Computed values

With HSE06, we obtain for Cu2MgGeTe4 [I-42m] a calculated minimum direct band gap of 1.01 eV, a theoretical density of 5.32 g/cc and an energy relative to competing phases of 5 meV atom⁻¹.
Calculations on Cu2CdSnTe3Se [Cm] with r²SCAN yield a minimum site-exchange energy of two unlike atoms of 0.18 eV.
With r²SCAN+rVV10, we obtain for MnYB [P4/nmm, tetragonal] a theoretical density of 5.17 g/cc, an energy relative to competing phases of 53 meV atom⁻¹, a cohesive energy (E_coh) of 5.03 eV per atom and a density of states at the Fermi level of 0.54 per eV per atom.
Calculations on GaGeSe [R-3m, rhombohedral] with r²SCANh yield a volume per atom of 24.8 Å^3/atom.
With an optimally tuned hybrid with spin-orbit coupling, we obtain for SnGaLiSe4 [I-4, tetragonal] a calculated bandgap energy of 2.96 eV.
With r²SCAN, we obtain for Ti3AsN [Cmcm, orthorhombic] a theoretical density of 5.83 g/cc, an energy relative to competing phases of -34 meV atom⁻¹, a cohesive energy (E_coh) of 5.74 eV per atom and a density of states at the Fermi level of 0.44 per eV per atom.
Calculations on CdZnTe2 [I-42d] with r²SCANh yield a calculated minimum direct band gap of 1.94 eV, a theoretical density of 5.68 g/cc and an energy relative to competing phases of 5 meV atom⁻¹.
Calculations on the (010) surface of In5Co13Sc36 [C2/m, monoclinic] with r²SCAN yield a r2SCAN molecular adsorption energy of CH4 of -0.16 eV.
With HSE06, we obtain for GeS2 [I-42d, tetragonal] a calculated bandgap energy of 3.69 eV. In the lab, GeS2 (phase not stated) shows a band gap of 3.4 eV.
Calculations on Nb3O2Te4 [C2/m, monoclinic] with r²SCAN+rVV10 yield an exfoliation energy (E_exf) of 18.72 meV/Å^2.
Calculations on Mg2Hg2CdSe5 [I-4m2] with r²SCAN+rVV10 yield a volume per atom of 27.6 Å^3/atom.
With HSE06, we obtain for Cu2BeSiTe4 [I-42m] a p-type Fermi surface complexity factor calculated with the HSE06 hybrid functional of 0.8, a smallest eigenvalue of the HSE06 hole effective mass tensor of 0.29 m_e, a largest principal hole effective mass (HSE06) of 0.41 m_e, a HSE06 minimum direct VB1–VB2 splitting near the VBM of 0.12 eV, an assured hole Fermi surface complexity factor (HSE06) of 0.8 and an assured hole density-of-states effective mass (HSE06) of 0.28 m_e.
Calculations on C6O2F4 [P21/c, monoclinic] with HSE06 yield a calculated minimum direct band gap of 2.77 eV.
With HSE06, we obtain for Zr3GeO8 [I-42m, tetragonal] a calculated minimum direct band gap of 5.97 eV, a calculated energy gap including spin-orbit interaction of 5.77 eV, a theoretical density of 6.03 g/cc and an energy relative to competing phases of 6 meV atom⁻¹.
With r²SCAN+rVV10, we obtain for Sn6InSe8 [R-3, rhombohedral] a total magnetic moment per atom of 0.00 μB/atom.
Calculations on the (111) surface of PdNbTi2 [Fm-3m, cubic] with r²SCAN yield a surface energy of 2.23 J m-2.